Computed values

| Crystal | Functional | Lattice parameter along the a axis [Å] | c [Å] | Density ρ [g/cm³] | Average nearest-neighbor distance ⟨dNN⟩ [Å] | Distance from nickel to the closest atom in its first coordination shell [Å] | Largest Ni–ligand distance in the first coordination shell [Å] |
|---|---|---|---|---|---|---|---|
| L10 NiCu | DFT (LDA) | 2.439 | 3.507 | 9.725 | 2.439 | 2.439 | 2.460 |